DFT results

When a Zn atom (bonded to 4 O; 2.75 Å from the defect) at an O vacancy holding one H (charge -1; as H on metal; the missing O was bonded to 3 In; nearest metals In at 1.7 Å, In at 2.0 Å, In at 2.3 Å, In at 2.9 Å and Zn at 3.4 Å) in amorphous In-Zn-O with In:Zn = 5:1 is calculated with LAK on r²SCAN geometries (remark: such values missed their lab check; a learned potential made the glass; the structure isn't a minimum in HSE06; it may ionize in a larger cell; metals trap two of the electrons, and in HSE06 such forms are almost never as stable as charge +1), the quadrupole coupling C_Q of ⁶⁷Zn is -18.4 MHz.